Crystal & Space group & System & Functional & Remark & Result \\
\hline
CrWB2 & Amm2 & - & LDA & - & density of states within about 0.2 eV of the Fermi level 0.558 states/eV per atom; mean Fermi velocity 4.251 10⁵ m/s \\
VSnS$_2$Se$_2$ & Pm, no. 6 & freestanding sheet, thickness 1 layer & PBE+D3(BJ) & - & density of states within about 0.2 eV of the Fermi level 0.468 states/eV per atom; spin polarisation near the Fermi level 54.86 %; largest spin moment on one atom 0.887 μB \\
RuNiSi$_4$ & P4/mmm, no. 123 & - & PBEsol & - & density of states within about 0.2 eV of the Fermi level 0.356 states/eV per atom \\
CoNiSi$_2$ & P4/mmm, no. 123 & (110) surface, d$_{slab}$ = 7.8 Å & PBEsol & - & density of states within about 0.2 eV of the Fermi level 0.578 states/eV per atom \\
TiS & P$\bar{6}$m2, no. 187 & (11$\bar{2}$0) surface, d$_{slab}$ = 8.2 Å & r²SCAN+rVV10 & - & density of states within about 0.2 eV of the Fermi level 0.679 states/eV per atom \\
orthorhombic Ag$_3$Sn & - & (100) surface, d$_{slab}$ = 9.5 Å & r2SCAN & - & density of states within about 0.2 eV of the Fermi level 0.263 states/eV per atom \\
orthorhombic Ni$_3$Sb & - & - & PBEsol & - & density of states within about 0.2 eV of the Fermi level 0.717 states/eV per atom \\
B2 RuAl & Pm-3m & (110) surface, 4.2 Å film & AM05 & - & density of states within about 0.2 eV of the Fermi level 1.486 states/eV per atom \\
TaPbSe$_2$ & P$\bar{6}$m2, no. 187 & (11$\bar{2}$0) surface, d$_{slab}$ = 8.5 Å & r²SCAN+rVV10 & doubtful & density of states within about 0.2 eV of the Fermi level 0.434 states/eV per atom \\
Th2SiGe & Pmc21 & (010) surface, 11.7 Å film & PBEsol & - & density of states within about 0.2 eV of the Fermi level 0.907 states/eV per atom \\
NbSSe & P$\bar{3}$m1, no. 164 & freestanding sheet, thickness 1 layer & PBE+D3(BJ) & - & density of states within about 0.2 eV of the Fermi level 0.904 states/eV per atom \\
In & I4/mmm & - & PBEsol & - & density of states within about 0.2 eV of the Fermi level 0.459 states/eV per atom; mean Fermi velocity 14.37 10⁵ m/s \\